1. SrAuSi3 (space group I4mm): GGA-PBE volume 20 Å³/atom
2. BiCuInSn (space group P3m1, trigonal): PET-OMat-S (machine-learned potential) lowest optical phonon at the zone centre (negative if imaginary) 69.33 cm⁻¹
3. hcp La, -1.2% strain applied along the [11-20] axis: GGA-PBEsol (remark: without LO-TO splitting) highest zone-center phonon frequency 79 cm-1
4. AlAs2In2N (space group Imm2, orthorhombic): RPBE density of states within about 0.2 eV of the Fermi level 0.082 states/eV per atom